Calculated properties

At the MS2 level, the point defect Bi_{Ge} in hexagonal-diamond Ge (1 of 48 replaced) (remark: doubtful: it includes the strain energy of another functional's geometry) shows an energy of substitution of 1.22 eV.

At the r2SCAN+SOC level, U2Ru2Sn (P4/mbm) shows a DOS within ~0.4 eV of EF of 1.669 states/eV per atom.

According to HSE, the point defect Sn_{Ge} (site 2 of 3) in Ca5 Ge3 O11 (P-1) (1 of 6 replaced) has an a of 7.043 angstrom, a lattice parameter b of 7.035 angstrom, a length of lattice vector c of 11.09 angstrom, an average of the 4 shortest interatomic distances from the doping site of 1.947 angstrom and a ΔV_atom/V_atom of 1.639 %.

At the GW (G0W0 from r2SCAN) level, a (11-20)-oriented surface of Al1 C1 O1 Y1 (P63mc) (t_film = 6.9 Å) shows a theoretical band gap of 2.84 eV.